Simulation summary

| compound | symmetry | method | lowest Γ-point phonon frequency excluding acoustic modes (imaginary reported as negative) [cm-1] | average ε∞ | mean long-wavelength refractive index | Δn (ne − no) |
|---|---|---|---|---|---|---|
| AsBaBrCa | R-3m, rhombohedral | DFT-PBEsol | 46.90 | 5.573 | 2.361 | -0.116 |